[r²SCAN] orthorhombic TbPtGe2 in Immm (remark: 4f moments left out): total magnetic moment per atom = 0.00 Bohr magnetons per atom
[r²SCAN] monoclinic Sn2P2SeS5 in Pc: total magnetic moment per atom = 0.00 Bohr magnetons per atom
[PBE] CeNb4Ru5 in P4/m: total magnetic moment per atom = 0.00 Bohr magnetons per atom
[PBE] Na3TaSe4 in I-43m: total magnetic moment per atom = 0.00 Bohr magnetons per atom
[r²SCAN] orthorhombic NiPd3 in Pnma: total magnetic moment per atom = 0.49 Bohr magnetons per atom
[PBEsol] trigonal Rh2Pd in P-3m1: total magnetic moment per atom = 0.00 Bohr magnetons per atom
[r²SCAN] Na2B4O6(C2O4) in Pm: total magnetic moment per atom = 0.00 Bohr magnetons per atom
[r²SCAN] orthorhombic Gd2Pd in Pnma: total magnetic moment per atom = 5.16 Bohr magnetons per atom
[r2SCAN+rVV10] rhombohedral Cu2HfBr6 in R-3: total magnetic moment per atom = 0.00 Bohr magnetons per atom
[r2SCAN+rVV10] rhombohedral CaY2Te4 in R-3m: total magnetic moment per atom = 0.00 Bohr magnetons per atom
[r²SCAN] orthorhombic RuPO4 in Cmcm: total magnetic moment per atom = 0.00 Bohr magnetons per atom
[r²SCAN] orthorhombic NaLiBa2H6 in Pmmn: total magnetic moment per atom = 0.00 Bohr magnetons per atom
[r2SCAN+U] Ba4Fe4O9 in Pmmm (remark: the magnetic order is undecided): total magnetic moment per atom = 0.00 Bohr magnetons per atom
[r2SCAN+rVV10] RbAlTiO4 in P21/m: total magnetic moment per atom = 0.00 Bohr magnetons per atom
[r2SCAN+U+rVV10] monoclinic BaMn2O4 in P21/m: total magnetic moment per atom = 0.00 Bohr magnetons per atom
[r2SCAN+U] cubic TlCoCl3 in Pm-3m: total magnetic moment per atom = 0.00 Bohr magnetons per atom
[r²SCAN] monoclinic MnGeO3: total magnetic moment per atom = 0.00 Bohr magnetons per atom
[r²SCAN] cubic Na3PtSb in P213: total magnetic moment per atom = 0.00 Bohr magnetons per atom
[PBEsol] hexagonal ThIr3B2 in P6/mmm: total magnetic moment per atom = 0.00 Bohr magnetons per atom
[r2SCANh] tetragonal RbNbO3 in P4mm: total magnetic moment per atom = 0.00 Bohr magnetons per atom
[r²SCAN] hexagonal ThCuAl in P-62m: total magnetic moment per atom = 0.00 Bohr magnetons per atom
[HSE06] rhombohedral ZnGeF6 in R3: total magnetic moment per atom = 0.00 Bohr magnetons per atom
[r²SCAN] AgMnSi2O6 in C2/c: total magnetic moment per atom = 0.40 Bohr magnetons per atom
[r2SCAN+U] monoclinic NiCrSiO5 in C2/c: total magnetic moment per atom = 0.00 Bohr magnetons per atom